{"compound": "on-top (AbA AbA) configuration of parallel double-layer MoS2", "system": "+1% equibiaxial strain, bottom-up stacking notation, uppercase anions", "method": "HSE06-D3(BJ) on r²SCAN+rVV10 geometries", "remark": "not checked against measurements; sensitive to the layer spacing, which this method didn't relax", "energy relative to AbA BcB stacking [meV per unit cell]": 118.71}
{"compound": "rutile modification of TiO2", "system": "(110)-oriented film under 0% biaxial strain, space group P42/mnm", "method": "DD-PBE0 on r²SCAN+rVV10 geometries", "remark": "not checked against measurements", "calculated band gap [eV]": 3.00}
{"compound": "amorphous HfO2 surface bearing 6.7 OH groups per nm²", "system": "reaction Hf(NMe2)4 → HfC8H24N4(H)* (in which the surface's O-H bond parts, with what it took from the surface in brackets; Hf(NMe2)4 = tetrakis(dimethylamido)hafnium) at a full inhibitor layer of hexanethiol (bound by HexSH + OH* → C6H13S* + H2O; 4.2 per nm²), less one molecule per cell,, simulation cell cross-section 1.19 nm²", "method": "optB88-vdW//r²SCAN+rVV10", "remark": "not checked against measurements; from a constrained structure, not a true saddle; one patch of a glass that a learned potential made; the reference layer relaxed to a lower form; the top may be a constrained point on the way into the layer", "transition-state energy (relative to the separated reactants) [eV]": -0.73, "shift of the transition-state energy by the inhibitor (inhibited less uninhibited surface, each at its best site) [eV]": 1.55}
{"compound": "bare W(110)", "system": "tris(dimethylamino)silane adsorbed on a full inhibitor layer of aniline (bound by aniline → C6H6N* + ½ H2; 2.0 per nm²), 1.48 nm² cell", "method": "transition-state theory on rev-vdW-DF2//r²SCAN+rVV10", "remark": "not checked against measurements; its electronic state is in doubt; with estimated vibrations", "Arrhenius activation energy of molecular desorption (250 °C) [eV]": 0.73, "log10 of the rate constant of molecular desorption in s⁻¹ (150 °C)": 9.6, "log10 of the rate constant of molecular desorption in s⁻¹ (250 °C)": 11.3, "log10 of the rate constant of molecular desorption in s⁻¹ (350 °C)": 12.4}
{"compound": "the gas-phase silylation Al(C2H5)3 + SiH4 → Al(C2H5)2(SiH3) + C2H6", "method": "ωB97M-V//ωB97X-D3(BJ)", "Eckart tunneling factor at the highest transition state (100 °C)": 4.5, "Eckart tunneling factor at the highest transition state (200 °C)": 2.3, "Eckart tunneling factor at the highest transition state (300 °C)": 1.7, "Eckart tunneling factor at the highest transition state (400 °C)": 1.5}
{"compound": "dissociation of adsorbed HCO into adsorbed CH and O on O-precovered Rh(111) (7.9 O atoms per nm²)", "system": "cell cross-section 1.01 nm^2", "method": "harmonic transition-state theory on r²SCAN+rVV10//rev-vdW-DF2", "remark": "the same calculation in rev-vdW-DF2 missed its lab check on clean surfaces' barriers; the layer rearranges into a higher form than its reference, and a lower one may exist; the search may have missed a lower arrangement of the layer; the slab's lower magnetic state isn't used", "log10 of the forward rate constant in s⁻¹ (200 °C)": -7.6, "log10 of the forward rate constant in s⁻¹ (300 °C)": -4.1, "log10 of the forward rate constant in s⁻¹ (400 °C)": -1.6, "log10 of the backward rate constant in s⁻¹ (300 °C, per site at unit coverages)": 0.3}
{"compound": "F on O's site in amorphous In-Ga oxide (In:Ga = 3:1)", "system": "at an O site originally bonded to In at 2.14 Å, In at 2.19 Å, In at 2.28 Å", "method": "DD-PBE0", "remark": "a learned potential made the glass; not checked against measurements; one site in one model", "reaction energy of filling the O vacancy (negative if favourable) (from ½F2, charge 0 when empty and +1 when filled, Fermi level at the conduction band minimum) [eV]": -4.59, "reaction energy of filling the O vacancy (negative if favourable) (from ½F2, charge +2 when empty and +1 when filled, Fermi level at the conduction band minimum) [eV]": -4.91}
{"compound": "non-crystalline In–Ga–Zn oxide with [In]:[Ga]:[Zn] = 1:3:6", "system": "O atom (bonded to 1 In, 1 Ga and 1 Zn at 1.83 to 2.13 Å), non-defective cell, melt-quench realization 1", "method": "DFT-r2SCAN", "remark": "such values missed their lab check; a learned potential made the glass", "quadrupole coupling C_Q of ¹⁷O [MHz]": 5.91, "field-gradient asymmetry η": 0.88}
{"compound": "a-In-Ga-O (cation ratio In:Ga = 1:2)", "system": "O atom (bonded to 1 In and 2 Ga; 3.26 Å from the defect) at interstitial H (charge +1; as a hydroxyl; nearest metals Ga at 2.5 Å, Ga at 2.6 Å, In at 2.7 Å, Ga at 2.7 Å and In at 2.9 Å)", "method": "HSE06 on r²SCAN geometries", "remark": "such values missed their lab check; a learned potential made the glass; includes a lasting rearrangement of the glass", "quadrupole coupling C_Q of ¹⁷O [MHz]": 3.21}
{"compound": "a-Si:H (10% H, H12Si108 cell)", "system": "reaction Si-Si + H2 → Si-H + H-Si of one molecule with one Si-Si bond, at one 2.43 Å bond picked for a low product, with the attacked Si bonded to 4 Si, and the leaving Si to 4 Si at angles of 62°, 91° and 119° to the bond", "method": "r²SCAN on r²SCAN+rVV10 geometries", "remark": "the same calculation in r2SCAN+rVV10 missed its lab check on reaction energies; a learned potential made the glass; some cells of the glass have a lower form", "reaction energy (from the free gas and the empty glass, negative if favourable) [eV]": -1.23}
{"compound": "TiN(001)/m-HfO2(010)/TiN(001) stack with an interstitial F", "system": "2.0 Å from the outermost atomic plane of the electrode at interface 1, 9.4×10¹³ cm⁻²", "method": "DFT-PBEsol", "remark": "one site in one model; the defect moves or rebonds away from this site; includes another atom's leaving its site; includes a wider rearrangement of the stack; only its sign was checked against measurements", "shift of the electron barrier (positive if the effective work function rises) [eV]": 0.30}
{"compound": "polar orthorhombic ZrO2 (No. 29) with Al on 6.25% of cation sites, filling adjacent cation planes perpendicular to the b axis one after another, and compensating vacancies on 1.56% of O sites", "system": "Zr30Al2O63 supercell, zero stress", "method": "r²SCAN+rVV10", "remark": "not checked against measurements", "lattice constant a [Å]": 5.267, "lattice constant b [Å]": 5.049, "lattice constant c [Å]": 5.084}
{"compound": "hydrogenated amorphous SiC with 42 atomic percent hydrogen (simulated as Si40C44H60)", "system": "one H2 molecule, at one cell's bottleneck, in a ring of 12 Si and 12 C atoms, centred 1.54 Å from the nearest atom of the undisturbed glass, closest contact H to H 1.50 Å, at the transition state", "method": "r²SCAN+rVV10", "remark": "the glass is a bond-switching model", "harmonic wavenumber of the guest with the glass held still (highest mode) [cm-1]": 4320, "harmonic wavenumber of the guest with the glass held still (2nd highest mode) [cm-1]": 840, "harmonic wavenumber of the guest with the glass held still (3rd highest mode) [cm-1]": 570, "harmonic wavenumber of the guest with the glass held still (4th highest mode) [cm-1]": 320, "harmonic wavenumber of the guest with the glass held still (5th highest mode) [cm-1]": 250}
{"compound": "hydroxylated α-Al2O3(0001) slab with 15.3 bridging OH per nm² of surface", "system": "ordered monolayer of the aminosilane C6H17NSi (O-H* + R-SiMe2(NMe2) → O-SiMe2R* + HNMe2, R = ethyl)", "method": "BEEF-vdW on rev-vdW-DF2 geometries", "remark": "this kind of calculation missed its lab check", "packing density with the lowest energy per molecule (out of 2.04, 2.56 and 3.41) [molecules/nm²]": 2.04}
{"compound": "TiSi2", "space_group": "Fddd", "system": "interstitial F, most stable site without zero-point energy, F next to 1 Si and 2 Ti, host Si displaced off the lattice sites, F taken from F2 gas", "method": "DFT-r2SCAN", "remark": "not checked against measurements", "solution energy (without zero-point energy) [eV]": -0.17}
{"compound": "beta-silicon nitride", "system": "point defect As_{Si}, net magnetization 1 μB (q = 0), 0 μB (q = -1), metastable geometry for q = -1", "method": "DD-r²SCAN + one-dimensional multiphonon theory with HSE06 coupling", "remark": "one charge is never the lowest (negative U); one vibration describes it poorly; depends on where the coupling is taken; such values missed their lab check badly, and real capture can be far faster", "direct multiphonon capture cross-section at 300 K (electron capture at charge 0) [cm²]": 4.8e-19}